half-Heusler NbCoSb [F-43m], (110) surface
functional: r2SCAN+rVV10
electron work function: 4.4 eV

β1-NiZn [P4/mmm], (201) surface, no spin
functional: r2SCAN
electron work function: 4.4 eV

In2Ca2Sr2N [I41/amd, #141], (100) surface
functional: r2SCAN
electron work function: 3.0 eV

BiAc2O2 [I4/mmm, #139], (102) surface
functional: r2SCAN
electron work function: 3.0 eV